[r²SCAN+D3(BJ)-ATM] V5Al (Cmmm): enthalpy of formation = -0.13 eV/atom
[MS-B86bl] PtCu6Zn (P4/mmm, tetragonal), neutral point defect Va_Pt, 32-atom cell, from the pure elements (remark: doubtful: it includes the strain energy of another functional's geometry): energy of formation = 2.09 eV
[HSE06+D3(BJ)] WVS3Te (P3m1), As substituting for S (site 5 of 6), 1 in 18: largest local magnetic moment (spin contribution) = 1.201 μ_B
[r2SCAN] Co2NiCuAl4 (P4mm, tetragonal), point defect Fe_Ni, 1 in 4 (remark: doubtful): a-axis lattice constant = 2.867 angstrom, lattice parameter c = 11.54 angstrom, average bond length at the dopant site (8 nearest neighbors) = 2.473 angstrom, relative change in volume per atom = 0.266 %
[HSE06] Ir2CoZn, (110) surface slab, about 8 Å thick, with Ru for the outermost Co: DOS near EF (about ±0.2 eV) = 0.404 states/eV per atom, spin polarization near EF = -28.90 %, largest local magnetic moment (spin contribution) = 2.208 μ_B
[optB86b-vdW] Sb3Se2 (R-3m), neutral Sb interstitial, 35-atom cell, Sb-rich (remark: doubtful: it includes the strain energy of another functional's geometry): energy of formation = 1.01 eV
[HSE06] WMoSSe3, neutral Se vacancy (site 2 of 3) in a sheet, 36-atom cell: computed largest energy gap near the Fermi level = 1.600 eV, computed gap between the highest occupied and lowest unoccupied levels = 1.600 eV
[PBEsol] PdAuSn4 (P4/mmm, tetragonal), point defect Ga_Sn, 1 in 16: substitutional energy = -0.01 eV
[HSE06] Fe6CSi2 (P-62m, hexagonal), point defect As_Si, 1 in 6 (remark: doubtful: the cells may be in different spin or electronic states, so their differences needn't come from the stated change): DOS near EF (about ±0.4 eV) = 0.303 states/eV per atom, spin polarization near EF = 3.35 %, total spin magnetic moment of the cell = 47.03 μ_B, largest local magnetic moment (spin contribution) = 2.902 μ_B
[SOGGA] (010)-oriented Sc2MnC2 surface (C2/m, monoclinic), 9.3 Å film: work function = 3.74 eV
[PBE0] Cd4SiGe3P4As4 (P1, triclinic): computed band-gap energy = 1.97 eV
[optB88-vdW] Cd2ZnSeTe2 (I-4m2, tetragonal): direction-averaged hole mass mh (harmonic mean) = 0.123 m_0, polycrystalline shear modulus in the Voigt-Reuss-Hill approximation = 14.84 GPa, E_VRH = 39.77 GPa, elastic stiffness constant C11 = 65.35 GPa, elastic stiffness constant C12 = 22.90 GPa
[r²SCAN+rVV10] Ba2LaRuO6 (P-1, triclinic), point defect Lu_Ba, 1 in 6 (remark: not the ground state; doubtful: differences from other cells or methods may come from unequal k-meshes, smearings or other settings): largest local magnetic moment (spin contribution) = 1.653 μ_B
[PBEsol+D3(BJ)] orthorhombic Cu2GeSe3 (Imm2), Sn substituting for Se (next to 2 Cu and 2 Ge), 1 in 15: DOS near EF (about ±0.4 eV) = 0.258 states/eV per atom
[HSE06] La2AgSi3 (Fmmm, orthorhombic), point defect Lu_La (next to 4 Ag and 8 Si), 1 in 8: substitutional energy = 0.81 eV
[HSE06] CoPtNi2Si5 (P3m1), (11-20) surface, 7.5 Å film: work function = 4.87 eV